DFT results

* bare RuO2(110), ordered monolayer of the alcohol C8H18O (R-OH → RO* + H*, R = octyl, H* on a surface anion), 2.55 molecules per nm², 1 per cell: rev-vdW-DF2 (remark: this kind of calculation missed its lab check; r2SCAN+rVV10's magnetism here may be an artefact; such changes were mostly too negative; without spin, though the layer may be magnetic) work-function modification Δϕ due to the coating -0.93 eV
* pristine (111) facet of Ir, ordered monolayer of the phosphonic acid C11H25O3P (R-PO(OH)2 → RPO3H* + ½ H2, R = undecyl), 3.93 molecules per nm², 1 per cell: BEEF-vdW on rev-vdW-DF2 geometries (remark: this kind of calculation missed its lab check; such changes were mostly too negative) work-function modification Δϕ due to the coating -1.89 eV
* 4H-SiC(0001), with one OH on each top Si atom, ordered monolayer of the silanetriol C11H26O4Si (O-H* + R-Si(OH)3 → O-Si(OH)2R* + H2O, R = 11-hydroxyundecyl), 4.07 molecules per nm², 1 per cell: rev-vdW-DF2 (remark: this kind of calculation missed its lab check; on the hexagonally stacked one of this polytype's two terraces; such changes were mostly too negative; the silanes aren't cross-linked; the uncoated slab has two close forms, which differ in work function) vacuum level shift ΔE_vac on coating, excluding band bending 0.71 eV
* bare θ-TaN(0001), ending in Ta, ordered monolayer of the thiol C8H18S (R-SH → RS* + ½ H2, R = octyl), 5.38 molecules per nm², 2 per cell: optB88-vdW on rev-vdW-DF2 geometries (remark: this kind of calculation missed its lab check; such changes were mostly too negative; noisy by about 0.05 eV) work-function modification Δϕ due to the coating -2.41 eV